Q: What does rev-vdW-DF2 give for ordered HfTaS2.5Se1.5 in P3m1 (at a pressure of 1.5 GPa)?
A: The density of states N(E) averaged over approximately EF ± 0.4 eV is 0.351 states/eV per atom.

Task: estimate the PBEsol result for MnPd3Ni4 in I4/mmm.
Answer: magnetic moment 0.85 Bohr magnetons per atom

Q: What does PET-OMat-S+D3(BJ) (machine-learned potential) give for ordered CuIn0.25Ga0.25Al0.5S2 in Amm2?
A: The cell volume per atom is 18.8 Å³ per atom.

Task: estimate the r²SCAN result for cubic LaAlO3 in Pm-3m (+1% biaxial strain in the (001) plane).
Answer: mass density 6.474 g/cm3, mean NN distance 2.051 Å, distance from oxygen to the closest atom in its first coordination shell 1.878 Å, maximum first-shell O–neighbour separation r_max 1.911 Å and relative change in the (001) interplanar spacing -0.731 %
When unstrained LaAlO3 (pseudocubic perovskite, R-3c) is measured, the density is 6.51 g/cm³ (single crystal, 298 K).